- triclinic Fe3Cr2Sb(PO4)6 (P1): r2SCAN+U field gradient Vzz (Sb) -4.25 ×10²¹ V/m², field gradient's asymmetry (Sb) 0.39, quadrupole coupling size (Sb) 55.9 MHz, highest NQR line (Sb) 16.3 MHz
- monoclinic Cu2Au3Zn2 (C2/m): r2SCAN meta-GGA nearest neighbours (Cu–Cu) 2.54 Å, nearest neighbours (Cu–Zn) 2.56 Å, nearest neighbours (Cu–Au) 2.62 Å